Relaxed structures from a DFT study of interstitial Ni at the Ga core of the Lomer edge dislocation in GaP (F-43m)

They can include metastable forms and reference structures, such as a clean host or a free molecule. Learned potentials proposed many of the starting structures, and made any amorphous part.

The defect in the dipole's cell (Ga280NiP280, charge +1, net moment 1 μB), relaxed in r2SCAN:
561
Lattice="19.1433 -19.3605 -1.9294 19.1434 19.3605 1.9258 0 0 15.4207" pbc="T T T"
Ga 19.166 -17.302 -0.003
P 17.364 -15.868 -0.003
P 21.181 -15.919 -0.003
Ga 19.658 -11.775 -0.002
Ga 23.493 -11.804 -0.002
Ga 15.909 -11.674 -0.002
Ga 12.146 -11.509 -0.002
P 21.594 -10.39 -0.003
P 25.488 -10.449 -0.001
P 10.206 -10.257 -0.002
P 14.077 -10.264 -0.002
P 17.822 -10.341 -0.001
Ga 8.298 -6.412 -0.007
Ga 12.123 -6.424 -0.004
Ga 15.889 -6.326 -0.001
Ga 19.605 -6.232 -0.002
Ga 23.456 -6.209 -0.003
Ga 27.381 -6.121 -0.003
Ga 31.324 -6.121 -0.003
P 10.218 -5.154 -0.007
P 6.462 -5.022 -0.005
P 13.967 -5.044 0.002
P 17.671 -4.854 0
P 21.475 -4.831 -0.002
P 25.358 -4.769 -0.003
P 33.348 -4.768 -0.004
P 29.352 -4.653 -0.004
Ga 8.954 -1.197 0.022
Ga 5.307 -0.793 0.001
Ga 15.145 -0.837 0.031
Ga 1.462 -0.715 -0.001
Ga 18.962 -0.723 -0.002
Ga 22.836 -0.671 -0.003
Ga 35.868 -0.669 -0.005
Ga 26.784 -0.575 -0.004
Ga 31.919 -0.574 -0.004
Ga 11.364 -1.162 0.129
P 13.056 0.481 0.077
P 18.787 -18.647 1.925
Ga 21.396 -14.553 1.925
Ga 17.583 -14.509 1.925
P 23.406 -13.2 1.925
P 19.543 -13.142 1.925
P 15.836 -12.997 1.925
Ga 10.206 -8.967 1.925
Ga 14.069 -8.972 1.925
Ga 17.829 -9.004 1.927
Ga 21.603 -9.002 1.925
Ga 25.485 -9.019 1.926
Ga 29.351 -9.023 1.925
P 8.276 -7.7 1.922
P 12.141 -7.707 1.925
P 15.951 -7.633 1.929
P 19.695 -7.597 1.927
P 23.531 -7.612 1.925
P 27.418 -7.558 1.925
Ga 10.2 -3.899 1.935
Ga 6.564 -3.724 1.929
Ga 13.865 -3.741 1.929
Ga 17.492 -3.507 1.934
Ga 21.295 -3.456 1.925
Ga 25.227 -3.371 1.924
Ga 33.479 -3.37 1.924
Ga 29.353 -3.22 1.924
P 8.445 -2.443 1.941
P 4.914 -2.13 1.928
P 19.293 -2.07 1.927
P 23.148 -2.032 1.925
P 35.557 -2.031 1.923
P 27.154 -1.926 1.924
P 31.55 -1.926 1.924
Ga 7.842 1.839 1.932
Ga 12.519 1.902 1.945
Ga 3.879 2.014 1.928
Ga 16.531 2.012 1.926
Ga 20.389 2.059 1.925
Ga 24.174 2.119 1.924
Ga 34.526 2.118 1.923
Ga 27.699 2.576 1.924
Ga 30.999 2.575 1.924
P 10.193 3.012 1.921
P 5.983 3.338 1.928
P 14.425 3.343 1.926
P 18.371 3.441 1.925
P 22.191 3.493 1.924
P 25.756 3.771 1.924
P 32.942 3.77 1.923
P 29.349 4.121 1.924
Ga 8.264 7.434 1.933
Ga 12.145 7.435 1.932
Ga 16.062 7.559 1.926
Ga 19.899 7.588 1.924
Ga 23.648 7.69 1.924
Ga 27.41 7.852 1.924
P 10.205 8.893 1.928
P 14.067 8.912 1.927
P 17.963 8.972 1.924
P 21.736 9.023 1.923
P 25.48 9.1 1.923
Ga 19.964 13.138 1.925
Ga 23.686 13.05 1.922
Ga 16.109 13.155 1.925
P 18.09 14.535 1.925
P 21.9 14.52 1.924
P 11.976 -2.472 1.958
P 15.524 -2.16 1.95
P 12.985 0.521 3.84
Ga 25.49 10.395 3.849
P 23.611 11.736 3.85
Ga 19.168 -17.302 3.852
P 17.364 -15.868 3.852
P 21.183 -15.92 3.852
Ga 19.658 -11.776 3.852
Ga 23.495 -11.804 3.851
Ga 15.909 -11.673 3.852
Ga 12.145 -11.509 3.852
P 25.491 -10.453 3.851
P 21.595 -10.392 3.852
P 10.206 -10.257 3.852
P 14.077 -10.264 3.852
P 17.822 -10.342 3.853
Ga 8.289 -6.421 3.856
Ga 12.12 -6.423 3.856
Ga 15.879 -6.32 3.857
Ga 19.603 -6.232 3.856
Ga 23.454 -6.208 3.852
Ga 27.381 -6.121 3.851
Ga 31.323 -6.12 3.851
P 10.206 -5.171 3.862
P 6.455 -5.029 3.856
P 13.959 -5.037 3.861
P 17.667 -4.854 3.861
P 21.472 -4.83 3.853
P 25.356 -4.768 3.852
P 33.347 -4.768 3.851
P 29.352 -4.652 3.851
Ga 8.994 -1.188 3.857
Ga 11.415 -1.182 3.858
Ga 5.318 -0.791 3.855
Ga 15.095 -0.792 3.854
Ga 1.466 -0.715 3.854
Ga 18.951 -0.717 3.852
Ga 22.833 -0.67 3.852
Ga 35.869 -0.669 3.851
Ga 26.782 -0.574 3.852
Ga 31.919 -0.574 3.851
P 7.425 0.516 3.855
P 3.518 0.667 3.854
P 16.895 0.666 3.853
P 20.77 0.714 3.852
P 24.656 0.786 3.852
P 34.044 0.786 3.851
P 28.229 1.296 3.851
P 30.47 1.295 3.851
Ga 10.206 4.472 3.861
Ga 6.15 4.72 3.856
Ga 14.263 4.726 3.858
Ga 18.161 4.809 3.853
Ga 21.974 4.853 3.852
Ga 25.657 5.092 3.851
Ga 33.042 5.091 3.851
Ga 29.349 5.367 3.851
P 8.245 5.979 3.854
P 12.167 5.98 3.854
P 16.152 6.163 3.854
P 20.014 6.221 3.852
P 23.72 6.366 3.851
P 27.416 6.571 3.851
P 31.283 6.57 3.851
Ga 14.075 10.344 3.854
Ga 17.959 10.363 3.852
Ga 21.733 10.364 3.85
P 12.142 11.803 3.853
P 16.029 11.751 3.853
P 19.868 11.77 3.852
Ga 18.271 15.909 3.853
Ga 22.087 15.875 3.853
P 20.272 17.296 3.853
P 18.787 -18.647 5.78
Ga 21.396 -14.553 5.779
Ga 17.582 -14.509 5.78
P 23.405 -13.201 5.778
P 19.543 -13.142 5.779
P 15.835 -12.996 5.78
Ga 10.205 -8.97 5.781
Ga 14.07 -8.975 5.781
Ga 17.829 -9.005 5.78
Ga 21.604 -9.004 5.779
Ga 25.485 -9.019 5.777
Ga 29.351 -9.023 5.777
P 8.269 -7.712 5.781
P 12.142 -7.713 5.781
P 15.95 -7.636 5.781
P 19.696 -7.601 5.78
P 23.531 -7.612 5.778
P 27.417 -7.558 5.778
Ga 10.207 -3.88 5.781
Ga 6.573 -3.716 5.78
Ga 13.843 -3.718 5.782
Ga 17.472 -3.487 5.781
Ga 21.29 -3.455 5.78
Ga 25.225 -3.371 5.779
Ga 33.479 -3.37 5.779
Ga 29.352 -3.22 5.779
P 8.451 -2.429 5.781
P 11.967 -2.428 5.781
P 4.916 -2.129 5.781
P 15.498 -2.129 5.781
P 19.286 -2.066 5.78
P 23.145 -2.032 5.779
P 35.557 -2.031 5.778
P 27.153 -1.926 5.779
P 31.55 -1.926 5.779
Ga 7.856 1.837 5.78
Ga 12.549 1.84 5.781
Ga 3.883 2.014 5.781
Ga 16.528 2.015 5.78
Ga 20.389 2.059 5.78
Ga 24.174 2.119 5.78
Ga 34.526 2.119 5.778
Ga 27.699 2.576 5.779
Ga 30.999 2.575 5.779
P 10.206 2.993 5.78
P 5.989 3.333 5.781
P 14.421 3.332 5.781
P 18.372 3.441 5.78
P 22.192 3.493 5.78
P 25.756 3.772 5.779
P 32.943 3.771 5.779
P 29.349 4.122 5.779
Ga 8.268 7.426 5.781
Ga 12.146 7.429 5.78
Ga 16.065 7.562 5.78
Ga 19.901 7.589 5.779
Ga 23.649 7.691 5.778
Ga 27.41 7.853 5.778
P 10.207 8.89 5.781
P 14.067 8.91 5.78
P 17.966 8.974 5.78
P 21.736 9.024 5.778
P 25.48 9.101 5.776
Ga 23.68 13.047 5.78
Ga 19.962 13.138 5.78
Ga 16.108 13.155 5.78
P 18.089 14.535 5.78
P 21.898 14.519 5.78
Ga 19.166 -17.302 7.707
P 17.363 -15.868 7.707
P 21.181 -15.919 7.706
Ga 19.658 -11.776 7.707
Ga 23.493 -11.804 7.705
Ga 15.908 -11.674 7.709
Ga 12.145 -11.509 7.709
P 21.594 -10.392 7.707
P 25.488 -10.449 7.704
P 10.206 -10.257 7.709
P 14.076 -10.264 7.709
P 17.822 -10.342 7.708
Ga 8.29 -6.42 7.705
Ga 12.12 -6.423 7.706
Ga 15.879 -6.32 7.705
Ga 19.603 -6.232 7.704
Ga 23.454 -6.208 7.706
Ga 27.38 -6.121 7.706
Ga 31.323 -6.121 7.706
P 10.206 -5.171 7.7
P 6.456 -5.029 7.704
P 13.959 -5.036 7.703
P 17.667 -4.854 7.7
P 21.472 -4.83 7.706
P 25.356 -4.769 7.706
P 33.347 -4.768 7.706
P 29.351 -4.653 7.706
Ga 8.994 -1.188 7.706
Ga 11.415 -1.183 7.703
Ga 5.318 -0.791 7.707
Ga 15.095 -0.792 7.708
Ga 1.466 -0.715 7.709
Ga 18.95 -0.717 7.708
Ga 22.833 -0.67 7.707
Ga 35.869 -0.669 7.706
Ga 26.782 -0.574 7.707
Ga 31.919 -0.574 7.706
P 7.424 0.515 7.706
P 12.984 0.521 7.722
P 3.518 0.667 7.708
P 16.895 0.666 7.707
P 20.77 0.713 7.707
P 24.656 0.786 7.707
P 34.044 0.786 7.706
P 28.229 1.296 7.706
P 30.469 1.295 7.706
Ga 10.206 4.473 7.699
Ga 6.15 4.72 7.705
Ga 14.263 4.726 7.703
Ga 18.161 4.809 7.707
Ga 21.975 4.854 7.707
Ga 25.657 5.094 7.706
Ga 33.041 5.092 7.706
Ga 29.349 5.368 7.706
P 8.245 5.979 7.707
P 12.167 5.981 7.707
P 16.152 6.163 7.707
P 20.014 6.221 7.708
P 23.721 6.368 7.707
P 27.416 6.573 7.707
P 31.282 6.572 7.706
Ga 14.074 10.344 7.707
Ga 17.958 10.363 7.708
Ga 21.73 10.361 7.707
Ga 25.484 10.388 7.707
P 23.607 11.731 7.707
P 12.141 11.803 7.708
P 16.028 11.751 7.708
P 19.866 11.769 7.708
Ga 18.271 15.909 7.707
Ga 22.089 15.876 7.707
P 20.273 17.296 7.707
P 18.784 -18.647 9.635
Ga 21.394 -14.553 9.634
Ga 17.582 -14.509 9.635
P 23.402 -13.199 9.634
P 19.542 -13.141 9.635
P 15.835 -12.997 9.636
Ga 10.206 -8.967 9.636
Ga 14.069 -8.972 9.636
Ga 17.829 -9.004 9.634
Ga 21.603 -9.002 9.633
Ga 25.485 -9.019 9.633
Ga 29.35 -9.023 9.632
P 8.276 -7.7 9.639
P 12.141 -7.707 9.636
P 15.951 -7.633 9.633
P 19.695 -7.597 9.633
P 23.531 -7.612 9.633
P 27.417 -7.558 9.633
Ga 10.2 -3.898 9.626
Ga 6.565 -3.724 9.63
Ga 13.865 -3.74 9.635
Ga 17.491 -3.507 9.627
Ga 21.295 -3.457 9.634
Ga 25.227 -3.371 9.634
Ga 33.478 -3.37 9.634
Ga 29.352 -3.221 9.634
P 11.976 -2.471 9.606
P 8.445 -2.442 9.622
P 15.523 -2.158 9.613
P 4.914 -2.13 9.634
P 19.293 -2.07 9.633
P 23.148 -2.033 9.634
P 35.557 -2.031 9.633
P 27.154 -1.926 9.634
P 31.55 -1.926 9.634
Ga 7.841 1.838 9.629
Ga 12.517 1.904 9.614
Ga 3.879 2.014 9.635
Ga 16.53 2.012 9.633
Ga 20.389 2.059 9.635
Ga 24.174 2.119 9.635
Ga 34.525 2.119 9.633
Ga 27.699 2.576 9.634
Ga 30.999 2.575 9.634
P 10.193 3.013 9.639
P 5.983 3.337 9.634
P 14.424 3.343 9.636
P 18.371 3.441 9.636
P 22.191 3.493 9.635
P 25.755 3.772 9.634
P 32.942 3.771 9.634
P 29.349 4.121 9.634
Ga 8.264 7.434 9.628
Ga 12.145 7.435 9.629
Ga 16.062 7.559 9.635
Ga 19.899 7.587 9.636
Ga 23.648 7.691 9.636
Ga 27.409 7.853 9.635
P 10.205 8.893 9.633
P 14.067 8.912 9.634
P 17.963 8.972 9.636
P 21.735 9.023 9.636
P 25.479 9.1 9.637
Ga 23.681 13.047 9.632
Ga 19.962 13.138 9.635
Ga 16.108 13.155 9.635
P 18.089 14.535 9.635
P 21.898 14.519 9.634
Ga 11.365 -1.159 11.434
Ga 8.955 -1.196 11.542
Ga 15.147 -0.838 11.534
P 13.056 0.485 11.488
Ga 10.19 4.513 11.544
Ga 19.164 -17.302 11.563
P 17.362 -15.868 11.563
P 21.178 -15.918 11.562
Ga 19.658 -11.775 11.562
Ga 23.493 -11.803 11.562
Ga 15.909 -11.673 11.563
Ga 12.145 -11.509 11.563
P 21.593 -10.39 11.562
P 25.488 -10.449 11.562
P 10.206 -10.257 11.563
P 14.077 -10.264 11.563
P 17.822 -10.341 11.562
Ga 8.298 -6.412 11.568
Ga 12.123 -6.423 11.566
Ga 15.889 -6.326 11.562
Ga 19.605 -6.232 11.562
Ga 23.456 -6.209 11.562
Ga 27.381 -6.122 11.562
Ga 31.323 -6.121 11.561
P 10.217 -5.154 11.568
P 6.462 -5.022 11.564
P 13.967 -5.044 11.561
P 17.671 -4.854 11.561
P 21.475 -4.831 11.562
P 25.358 -4.769 11.561
P 33.347 -4.768 11.561
P 29.352 -4.653 11.561
Ga 5.307 -0.793 11.561
Ga 1.462 -0.715 11.563
Ga 18.962 -0.723 11.563
Ga 22.836 -0.671 11.562
Ga 35.868 -0.669 11.561
Ga 26.783 -0.574 11.562
Ga 31.918 -0.574 11.561
P 7.411 0.522 11.557
P 3.512 0.669 11.563
P 16.907 0.659 11.558
P 20.775 0.713 11.562
P 24.658 0.787 11.562
P 34.043 0.786 11.561
P 28.229 1.296 11.561
P 30.469 1.295 11.562
Ga 6.145 4.722 11.56
Ga 14.252 4.734 11.558
Ga 18.156 4.806 11.564
Ga 21.972 4.852 11.563
Ga 25.656 5.092 11.562
Ga 33.041 5.091 11.562
Ga 29.348 5.367 11.562
P 8.231 5.995 11.558
P 12.163 5.993 11.56
P 16.148 6.162 11.565
P 20.01 6.219 11.564
P 23.718 6.366 11.563
P 27.415 6.571 11.562
P 31.282 6.57 11.562
Ga 14.074 10.344 11.562
Ga 17.959 10.364 11.563
Ga 21.733 10.364 11.563
Ga 25.49 10.395 11.564
P 23.611 11.736 11.563
P 12.141 11.803 11.563
P 16.028 11.751 11.563
P 19.867 11.77 11.562
Ga 18.27 15.909 11.562
Ga 22.087 15.875 11.561
P 20.271 17.296 11.562
P 18.785 -18.647 13.49
Ga 21.394 -14.552 13.49
Ga 17.582 -14.509 13.49
P 23.402 -13.198 13.49
P 19.541 -13.14 13.49
P 15.835 -12.996 13.491
Ga 10.206 -8.97 13.491
Ga 14.072 -8.975 13.491
Ga 17.831 -9.006 13.491
Ga 21.604 -9.002 13.49
Ga 25.485 -9.019 13.491
Ga 29.351 -9.023 13.491
P 8.275 -7.705 13.491
P 12.143 -7.712 13.491
P 15.954 -7.636 13.491
P 19.696 -7.598 13.49
P 23.532 -7.612 13.49
P 27.417 -7.558 13.49
Ga 10.182 -3.868 13.491
Ga 6.572 -3.714 13.49
Ga 13.879 -3.75 13.492
Ga 17.488 -3.504 13.491
Ga 21.296 -3.458 13.49
Ga 25.228 -3.372 13.489
Ga 33.479 -3.37 13.489
Ga 29.353 -3.221 13.489
P 8.448 -2.407 13.492
P 11.994 -2.447 13.494
P 4.915 -2.127 13.491
P 15.521 -2.149 13.492
P 19.296 -2.072 13.49
P 23.149 -2.033 13.49
P 35.557 -2.032 13.488
P 27.154 -1.926 13.489
P 31.55 -1.926 13.489
Ni 12.516 -0.283 13.496
Ga 7.822 1.831 13.491
Ga 3.874 2.013 13.492
Ga 12.421 2.035 13.483
Ga 16.52 1.987 13.491
Ga 20.383 2.056 13.49
Ga 24.171 2.118 13.49
Ga 34.524 2.118 13.488
Ga 27.697 2.575 13.489
Ga 30.998 2.575 13.489
P 10.151 3.072 13.49
P 5.977 3.34 13.491
P 14.399 3.335 13.492
P 18.354 3.434 13.491
P 22.186 3.492 13.49
P 25.753 3.771 13.489
P 32.941 3.77 13.489
P 29.348 4.121 13.489
Ga 8.264 7.435 13.491
Ga 12.143 7.438 13.491
Ga 16.063 7.562 13.491
Ga 19.9 7.589 13.49
Ga 23.648 7.691 13.489
Ga 27.41 7.852 13.489
P 10.204 8.895 13.491
P 14.066 8.913 13.491
P 17.964 8.974 13.491
P 21.736 9.024 13.49
P 25.48 9.1 13.49
Ga 19.964 13.138 13.49
Ga 23.685 13.05 13.491
Ga 16.108 13.155 13.491
P 18.09 14.535 13.49
P 21.9 14.519 13.49
P 7.411 0.522 15.425
P 3.512 0.669 15.42
P 16.908 0.658 15.423
P 20.775 0.713 15.418
P 24.658 0.786 15.417
P 34.043 0.786 15.416
P 28.229 1.296 15.417
P 30.469 1.295 15.417
Ga 10.192 4.511 15.437
Ga 6.145 4.722 15.422
Ga 14.252 4.734 15.425
Ga 18.156 4.807 15.417
Ga 21.972 4.853 15.418
Ga 25.656 5.093 15.417
Ga 33.041 5.091 15.417
Ga 29.349 5.367 15.417
P 8.232 5.994 15.424
P 12.163 5.993 15.422
P 16.148 6.162 15.416
P 20.01 6.219 15.417
P 23.719 6.366 15.417
P 27.415 6.571 15.417
P 31.282 6.571 15.417
Ga 14.074 10.344 15.419
Ga 17.959 10.363 15.418
Ga 21.732 10.363 15.417
Ga 25.489 10.392 15.417
P 23.61 11.735 15.417
P 12.141 11.803 15.419
P 16.029 11.751 15.418
P 19.867 11.77 15.418
Ga 18.271 15.909 15.418
Ga 22.088 15.874 15.417
P 20.272 17.296 15.418
